hardystonite (Ca2ZnSi2O7); RPBE (remark: of the electrons alone, at long wavelengths); RI: 1.73; double refraction: 0.0103; vs experiment: refractive index = 1.6624 (hardystonite, at 589 nm, along c)